Simulation summary

[HSE06+D3] N [P63/mmc], +3% uniaxial strain along [11-20]: lowest optical phonon at the zone centre (negative if imaginary) = -45.92 cm⁻¹